Calculated properties

crystal	space group	method	volume [Å³/atom]
LaPtSbO6	P312	HSE06 hybrid DFT	13.8
ZnLa2Ca	Immm	PET-OMat-S (machine-learned potential)	32.1
DyNi2P2	I4/mmm	OFR2	13.9
Zn2MgTe3	Cmc21	HSE06 hybrid DFT	30.6
BeHgZnS3	Imm2	r2SCAN meta-GGA	19.6
SnTiBa2O6	P4/mmm	GGA-PBEsol	13.3
MoWNi6Ga4	I4/mmm	MACE-MPA-0 (machine-learned potential)	12.6
HgCu2GeSSe3	Cm	GGA-PBEsol	22.0
VTi2C2	C2/m	r2SCAN meta-GGA	11.5
Zr2HfC3	P-3m1	GGA-PBEsol	12.6
Cs2As3	Fmmm	GGA-PBEsol	38.8
ordered In0.5Ga0.5P	P4/mmm	optB88-vdW	20.2
ordered GaSb0.25As0.75	Cm	GGA-PBEsol	24.1
ordered In0.6Al0.4P	Cm	r2SCAN meta-GGA	23.5
AgRu3Ti4	Fmmm	r2SCAN meta-GGA	15.1
RbSnCl3	P21/m	DFT-LDA	28.9